TmAgPo2 (P-3m1) by r2SCAN+rVV10 (remark: 4f moments left out) → magnetic moment per atom 0.0 μ_B/atom
Ca2Y2OsIr7 (R3m) by r2SCAN → magnetic moment per atom 0.0 μ_B/atom
disilver monofluoride (R-3m) by r2SCAN → magnetic moment per atom 0.0 μ_B/atom
Sn3Ge5Si2O20 (Cmm2) by HSEsol → magnetic moment per atom 0.0 μ_B/atom
V5SbO15 (P4/n) by r2SCAN+rVV10 → magnetic moment per atom 0.0 μ_B/atom
LiBi3 (Pmmm) by r2SCAN → magnetic moment per atom 0.0 μ_B/atom
PtGeIrAsS2 (Pc) by r2SCAN+rVV10 → magnetic moment per atom 0.0 μ_B/atom
SrOs3RhB4 (Pc) by r2SCAN (remark: the magnetic order is undecided) → magnetic moment per atom 0.0 μ_B/atom
HfNbCu (P4/nmm) by r2SCAN → magnetic moment per atom 0.0 μ_B/atom
Re2MnCuSi5 (Imm2) by r2SCAN → magnetic moment per atom 0.0 μ_B/atom
LaGaN2 (Pna21) by r2SCAN → magnetic moment per atom 0.0 μ_B/atom
RuVO4 (P-421m) by r2SCAN → magnetic moment per atom 0.0 μ_B/atom